First-principles data

Within r2SCAN, Pt42Ni5Ca in P-3m1 is found to have a volume per atom of 15.1 A^3/atom.
In2CuKS4 in I-42m was studied in PBEsol, where its volume per atom equals 25.1 A^3/atom.